CH3C(CH3)N adsorbate on Mo(321) / rev-vdW-DF2 / nearest surface Mo distance from adsorbate C 2.34 angstrom / nearest surface Mo distance from adsorbate N 2.06 angstrom / intramolecular C–C bond length of the adsorbed species 1.51 angstrom / intramolecular C–N bond length of the adsorbed species 1.38 angstrom